Compound; Symmetry; Case; Theory; Computed band gap [eV]; measured
Pb2MgSSe2; Imm2, no. 44; under uniaxial strain of +0.75% in the [100] direction; M11; 5.34; -
MgLaNi2P2; P-3m1; -; MS0; 0.00; -
CaNi2LiZn2; P-3m1, no. 164; -; DFT (LDA); 0.00; -
ScGaAl2N4; Pmm2, no. 25; +1.5% isotropic strain within the (001) plane; DFT (LDA); 2.56; -
1T-TaS2; -; under uniaxial strain of +3.6% in the [11-20] direction; HSE06+D3(BJ); 0.00; -
MgSb2F12; P-1, no. 2; -; rVV10; 4.04; -
B4PAsSb2; Amm2, no. 38; -1.5% isotropic strain within the (010) plane; WC; 0.45; -
Cs2PbBr2At2; I4/mmm, no. 139; at 1.5 GPa; HISS; 2.62; -
SrNi2Zn3; P6/mmm, no. 191; -; DFT-HSE06; 0.00; -
NaCl-type MgTe; -; -; MVS; 1.48; MgTe (phase not stated): band gap = 3.5 eV (approximate value)
Hf4Ga2CN; P-3m1, no. 164; -; optB88-vdW; 0.00; -
W3Al5; Pmmm, no. 47; -; HSE03; 0.00; -